## Al2CuAg2 (R3m)
MS1 results
mean density of states in a window of roughly ±0.4 eV centred on EF: 0.290 states/eV per atom

## SrH4N2 (I41/amd), (110)-oriented surface, t_film = 9.6 Å
r²SCAN results
surface energy σ: 0.38 J m-2

## roterbärite (BiPdCuSe3), (010)-oriented surface, t_film = 11.9 Å
r²SCAN results
CBM depth below vacuum: 4.92 eV

## Y3LuZn4P4O4 (Pm)
r²SCAN results
Lu–neighbour distance averaged over the 4 closest atoms: 2.256 Å
Y–neighbour distance averaged over the 4 closest atoms: 2.294 Å

## W3Re2Ta2 (Cm)
PET-OMAD-S (machine-learned potential) results
transverse wave speed cT in a polycrystalline solid: 2.378 km/s
θD from the mean sound velocity: 316.0 K

## Pd8Pt4Ba (C2/m), neutral Pd vacancy (10-fold site), 26-atom simulation cell
r²SCAN results
average displacement of first-nearest-neighbor atoms away from the defect site: -0.024 Å
largest atomic shift in the host crystal: 0.183 Å

## Ni3V (Pmmn), (100)-oriented surface, t_film = 8.1 Å
HSE06 results
E_vac − EF: 4.84 eV

## Pd2La2Ca (P4/mbm)
PET-OMAD-S (machine-learned potential) results
remark: without LO-TO splitting
highest optical phonon frequency at Γ: 180 cm^-1

## NiPd5 (R32), (10-10)-oriented surface, t_film = 6.7 Å
vdW-DF2 results
E_vac − EF: 4.86 eV

## Ba2RhAgN (P4/mmm), Au substituting for Ag, 1 in 6
PBEsol results
mean density of states in a window of roughly ±0.4 eV centred on EF: 0.395 states/eV per atom

## CrWNb2C2 (P4mm), neutral Cr vacancy, 24-atom supercell, referenced to the pure elements
PET-OMat-S (machine-learned potential) results
defect formation enthalpy ΔHf: 2.45 eV

## Ga2Al3P5 (Cm), O substituting for P (site 5 of 5), 1 in 15
LAK results
total spin magnetic moment of the cell: 1 Bohr magnetons
largest local spin magnetic moment μ_spin: 0.234 Bohr magnetons